DFT results

Pb_{Cr} in A15 Cr3Ge (1 in 24) was studied in DFT (r2SCAN) (remark: doubtful: it includes the strain energy of another functional's geometry), where its substitution energy equals 5.19 eV.
Within DFT (r2SCAN), a (100) slab of HfPt8 in I4/mmm, tetragonal (12.6 Å film) is found to have a surface energy per unit area of 2.27 J m⁻².
Within DFT (PBEsol), a (100) slab of TiV5 in Cmmm, orthorhombic (10.8 Å film) is found to have a DOS within ~0.2 eV of E_F of 1.657 states/eV per atom.
Ni_{Al} in sodalite-type Ca4Al6O13 (1 in 12) was studied in DFT (PBEsol), where its substitution energy equals 6.98 eV.
Within r2SCAN+rVV10, K3ScH4F2 in P-1, triclinic is found to have an average electron effective mass of 1.23 m0.
Within SOGGA, Ti4Nb4Rh in I4/mmm, tetragonal is found to have a DOS within ~0.4 eV of E_F of 1.361 states/eV per atom.
Ca substituting for Ti in Ti3Pt in Pm-3n (1 in 24) was studied in DFT (PBEsol), where its DOS within ~0.4 eV of E_F equals 1.264 states/eV per atom.
NbFeNi2 in I4/mmm, tetragonal was studied in DFT (PBEsol), where its C12 equals 188.4 GPa, its C13 equals 179.8 GPa, its C33 equals 338.1 GPa, its C44 equals 135.2 GPa, its highest spin magnetic moment among all atomic sites equals 1.699 Bohr magnetons and its VRH Poisson's ratio equals 0.309.
Experiment gives ReI3 (phase not stated) a formation enthalpy of -10 kJ/mol (single crystal, 298 K). Within PET-MAD-S 1.6 (machine-learned potential), ReI3 in P21/m, monoclinic (remark: doubtful: it includes the strain energy of another functional's geometry) is found to have a formation enthalpy of -0.28 eV per atom.
Within hybrid DFT (HSE06), Zn substituting for Sn (site 3 of 3) in MgLa2Pt3Sn4 in C222 (1 in 12) (remark: doubtful: it includes the strain energy of another functional's geometry) is found to have a substitution energy of 0.86 eV.
Within DFT (PBEsol), a (100) slab of Pd5Au in C2/m, monoclinic (11.3 Å film) is found to have a WF of 5.42 eV.
Ta_{Co} in D019 MoCo3 in P63/mmc, hexagonal (1 in 18) was studied in DFT (PBEsol) (remark: doubtful), where its net magnetic moment of the simulation cell (spin only) equals 0.003 Bohr magnetons.